First-principles data

[HSE06] tetragonal SrTiO3 in #140, rhodium substituting for titanium (Rh_Ti), charge +1, spin 1, about C1 symmetry, nucleus: Rh with 6 O at 1.86 to 1.99 Å, part of the defect and with the most spin (remark: transition-metal guests' couplings missed their lab check; some of the distortion may be the host's own; the orbital term is left out, and may be large): Fermi contact hyperfine coupling of ¹⁰³Rh = 36.9 MHz, anisotropic ¹⁰³Rh hyperfine constant b (A∥ = a + 2b) = -10.7 MHz